Computed values

Within PBEsol, Tl2O6BrCl [R3m] is found to have an elastic stiffness c33 of 16.82 GPa, an elastic stiffness c44 of 10.09 GPa, a maximum phonon frequency at Γ (simulation cell) of 903.0 cm^-1, an excess enthalpy over a mechanical mixture of R3m TlO3Cl and R3m TlO3Br of 4.366 meV per atom, a Poisson's ratio (Voigt–Reuss–Hill average) of 0.277 and a polycrystalline longitudinal sound velocity of 2.324 km/s.

Rh4Pt5 [#139] was studied in r²SCAN, where its elastic stiffness c33 equals 386.9 GPa, its elastic stiffness c44 equals 124.7 GPa, its Poisson's ratio (Voigt–Reuss–Hill average) equals 0.330, its polycrystalline longitudinal sound velocity equals 4.882 km/s, its polycrystalline shear wave velocity equals 2.459 km/s and its ΘD (elastic) equals 336.0 K.

RuPtNi2Al4 [#99] was studied in PBEsol, where its elastic stiffness c33 equals 250.8 GPa, its elastic stiffness c44 equals 111.3 GPa, its Poisson's ratio (Voigt–Reuss–Hill average) equals 0.325, its polycrystalline longitudinal sound velocity equals 5.852 km/s, its polycrystalline shear wave velocity equals 2.980 km/s and its ΘD (elastic) equals 425.4 K.

ScZrSnC [#186] was studied in PBEsol, where its elastic stiffness c33 equals 220.6 GPa, its elastic stiffness c44 equals 75.43 GPa, its Poisson's ratio (Voigt–Reuss–Hill average) equals 0.220, its polycrystalline longitudinal sound velocity equals 6.021 km/s, its polycrystalline shear wave velocity equals 3.609 km/s and its ΘD (elastic) equals 456.6 K.

BaMgCu2Si2 [#164] was studied in PBEsol, where its elastic stiffness c33 equals 120.9 GPa, its elastic stiffness c44 equals 40.70 GPa and its Poisson's ratio (Voigt–Reuss–Hill average) equals 0.234.

CaAu2GaAl [#119] was studied in PBEsol, where its elastic stiffness c33 equals 132.1 GPa, its elastic stiffness c44 equals 30.49 GPa and its Poisson's ratio (Voigt–Reuss–Hill average) equals 0.408.

Within PBEsol, LaZnSi [#194] is found to have an elastic stiffness c33 of 122.3 GPa, an elastic stiffness c44 of 63.74 GPa, a Poisson's ratio (Voigt–Reuss–Hill average) of 0.206, a polycrystalline longitudinal sound velocity of 5.296 km/s, a polycrystalline shear wave velocity of 3.221 km/s and a ΘD (elastic) of 379.8 K.

Ru2Ir2CuAl3 [#166] was studied in PBEsol, where its elastic stiffness c33 equals 442.1 GPa, its elastic stiffness c44 equals 109.7 GPa, its Poisson's ratio (Voigt–Reuss–Hill average) equals 0.280, its polycrystalline longitudinal sound velocity equals 5.890 km/s, its polycrystalline shear wave velocity equals 3.256 km/s and its ΘD (elastic) equals 458.4 K.

Within PBEsol, Sc5In2Al [#139] is found to have an elastic stiffness c33 of 80.79 GPa, an elastic stiffness c44 of 59.25 GPa, a Poisson's ratio (Voigt–Reuss–Hill average) of 0.298, a polycrystalline longitudinal sound velocity of 4.941 km/s, a polycrystalline shear wave velocity of 2.649 km/s and a ΘD (elastic) of 317.3 K.

Hf4ZnInC2 [#187] was studied in PBEsol, where its elastic stiffness c33 equals 233.5 GPa, its elastic stiffness c44 equals 49.70 GPa, its Poisson's ratio (Voigt–Reuss–Hill average) equals 0.268, its polycrystalline longitudinal sound velocity equals 4.519 km/s, its polycrystalline shear wave velocity equals 2.544 km/s and its ΘD (elastic) equals 330.4 K.

CaY2Ru [#123] was studied in PBEsol, where its elastic stiffness c33 equals 68.17 GPa, its elastic stiffness c44 equals 18.28 GPa, its Poisson's ratio (Voigt–Reuss–Hill average) equals 0.289, its polycrystalline longitudinal sound velocity equals 4.070 km/s, its polycrystalline shear wave velocity equals 2.216 km/s and its ΘD (elastic) equals 244.4 K.

Ta5WMo4 [#123] was studied in PBEsol, where its elastic stiffness c33 equals 408.0 GPa, its elastic stiffness c44 equals 74.15 GPa, its Poisson's ratio (Voigt–Reuss–Hill average) equals 0.344, its polycrystalline longitudinal sound velocity equals 4.950 km/s, its polycrystalline shear wave velocity equals 2.413 km/s and its ΘD (elastic) equals 317.9 K.

Within r²SCAN, BaSr3Si8 [#164] is found to have an elastic stiffness c33 of 85.66 GPa, an elastic stiffness c44 of 48.26 GPa, an excess enthalpy over a mechanical mixture of P-3m1 BaSi2 and P-3m1 SrSi2 of 3.534 meV per atom, a Poisson's ratio (Voigt–Reuss–Hill average) of 0.214, a polycrystalline longitudinal sound velocity of 5.699 km/s and a polycrystalline shear wave velocity of 3.439 km/s.

Within PBEsol, Rb2AsOF5 [#107] is found to have an elastic stiffness c33 of 26.64 GPa, an elastic stiffness c44 of 7.97 GPa, a Poisson's ratio (Voigt–Reuss–Hill average) of 0.310, a polycrystalline longitudinal sound velocity of 2.740 km/s, a polycrystalline shear wave velocity of 1.439 km/s and a ΘD (elastic) of 184.4 K.

Within PBEsol, Ti4RuAlN2 [P-6m2] is found to have an elastic stiffness c33 of 378.0 GPa, an elastic stiffness c44 of 24.15 GPa and a Poisson's ratio (Voigt–Reuss–Hill average) of 0.344.

MoRh3Zn2 [#123] was studied in PBEsol, where its elastic stiffness c33 equals 257.9 GPa, its elastic stiffness c44 equals 144.1 GPa, its Poisson's ratio (Voigt–Reuss–Hill average) equals 0.307, its polycrystalline longitudinal sound velocity equals 5.734 km/s, its polycrystalline shear wave velocity equals 3.027 km/s and its ΘD (elastic) equals 422.7 K.

Within PBEsol, BaCa2Mg2In2 [#166] is found to have an elastic stiffness c33 of 37.86 GPa, an elastic stiffness c44 of 19.01 GPa, a Poisson's ratio (Voigt–Reuss–Hill average) of 0.207, a polycrystalline longitudinal sound velocity of 3.893 km/s, a polycrystalline shear wave velocity of 2.367 km/s and a ΘD (elastic) of 245.7 K.

Within PBEsol, Y3PSe2 [#164] is found to have an elastic stiffness c33 of 126.8 GPa, an elastic stiffness c44 of 74.19 GPa, a Poisson's ratio (Voigt–Reuss–Hill average) of 0.258, a polycrystalline longitudinal sound velocity of 5.280 km/s, a polycrystalline shear wave velocity of 3.015 km/s and a ΘD (elastic) of 352.3 K.

Within PBEsol, Ta5Nb5C2N3 [P3m1] is found to have an elastic stiffness c33 of 457.9 GPa, an elastic stiffness c44 of 114.6 GPa and a Poisson's ratio (Voigt–Reuss–Hill average) of 0.290.

Within PBEsol, NiAuSn4 [#123] is found to have an elastic stiffness c33 of 134.5 GPa, an elastic stiffness c44 of 6.05 GPa and a Poisson's ratio (Voigt–Reuss–Hill average) of 0.414.

Within PBEsol, Ti4Nb4Zn [#139] is found to have an elastic stiffness c33 of 200.3 GPa, an elastic stiffness c44 of 52.51 GPa, a Poisson's ratio (Voigt–Reuss–Hill average) of 0.345, a polycrystalline longitudinal sound velocity of 5.473 km/s, a polycrystalline shear wave velocity of 2.659 km/s and a ΘD (elastic) of 349.7 K.

Within PBEsol, Cr12Ga2Sn [#87] is found to have an elastic stiffness c33 of 400.0 GPa, an elastic stiffness c44 of 132.5 GPa, a maximum phonon frequency at Γ (simulation cell) of 355.7 cm^-1, an excess enthalpy over a mechanical mixture of I4/m Cr4Sn and I4/m Cr4Ga of 1.464 meV per atom, a Poisson's ratio (Voigt–Reuss–Hill average) of 0.282 and a polycrystalline longitudinal sound velocity of 7.000 km/s.

Within PBEsol, V5Al3 [#119] is found to have an elastic stiffness c33 of 234.1 GPa, an elastic stiffness c44 of 95.41 GPa and a Poisson's ratio (Voigt–Reuss–Hill average) of 0.340.

Y5P4S [#87] was studied in PBEsol, where its elastic stiffness c33 equals 232.2 GPa, its elastic stiffness c44 equals 47.97 GPa, its Poisson's ratio (Voigt–Reuss–Hill average) equals 0.221, its polycrystalline longitudinal sound velocity equals 6.279 km/s, its polycrystalline shear wave velocity equals 3.760 km/s and its ΘD (elastic) equals 444.1 K.

Ta3Nb4C7 [R-3m] was studied in PBEsol, where its elastic stiffness c33 equals 573.8 GPa, its elastic stiffness c44 equals 266.5 GPa and its Poisson's ratio (Voigt–Reuss–Hill average) equals 0.220.

WC-type MoC was studied in PBEsol, where its elastic stiffness c33 equals 905.3 GPa, its elastic stiffness c44 equals 276.1 GPa, its Poisson's ratio (Voigt–Reuss–Hill average) equals 0.215, its polycrystalline longitudinal sound velocity equals 9.058 km/s, its polycrystalline shear wave velocity equals 5.456 km/s and its ΘD (elastic) equals 829.5 K. Measurements on MoC (hexagonal) find a Poisson's ratio of 0.204. Measurements on MoC (phase not stated) find a Debye temperature of 620 K.

Within rVV10, Sb4AsTe7 [#164] is found to have an elastic stiffness c33 of 44.07 GPa, an elastic stiffness c44 of 20.22 GPa and a Poisson's ratio (Voigt–Reuss–Hill average) of 0.352.

Hf4AlP [#124] was studied in PBEsol, where its elastic stiffness c33 equals 243.6 GPa, its elastic stiffness c44 equals 109.4 GPa, its Poisson's ratio (Voigt–Reuss–Hill average) equals 0.241, its polycrystalline longitudinal sound velocity equals 4.659 km/s, its polycrystalline shear wave velocity equals 2.723 km/s and its ΘD (elastic) equals 340.4 K.

Nb6NiCu [#139] was studied in PBEsol, where its elastic stiffness c33 equals 270.4 GPa, its elastic stiffness c44 equals 42.83 GPa, its Poisson's ratio (Voigt–Reuss–Hill average) equals 0.386, its polycrystalline longitudinal sound velocity equals 5.268 km/s, its polycrystalline shear wave velocity equals 2.270 km/s and its ΘD (elastic) equals 303.5 K.

AgCu3Al2 [P3m1] was studied in PBEsol, where its elastic stiffness c33 equals 236.8 GPa, its elastic stiffness c44 equals 43.67 GPa, its Poisson's ratio (Voigt–Reuss–Hill average) equals 0.354, its polycrystalline longitudinal sound velocity equals 5.035 km/s, its polycrystalline shear wave velocity equals 2.391 km/s and its ΘD (elastic) equals 335.5 K.

Nb4InC2Bi [#187] was studied in PBEsol, where its elastic stiffness c33 equals 230.6 GPa, its elastic stiffness c44 equals 77.37 GPa, its Poisson's ratio (Voigt–Reuss–Hill average) equals 0.310, its polycrystalline longitudinal sound velocity equals 5.295 km/s, its polycrystalline shear wave velocity equals 2.780 km/s and its ΘD (elastic) equals 367.9 K.

Zr2TiVC4 [#160] was studied in PBEsol, where its elastic stiffness c33 equals 482.5 GPa, its elastic stiffness c44 equals 194.7 GPa, its Poisson's ratio (Voigt–Reuss–Hill average) equals 0.217, its polycrystalline longitudinal sound velocity equals 8.950 km/s, its polycrystalline shear wave velocity equals 5.378 km/s and its ΘD (elastic) equals 796.7 K.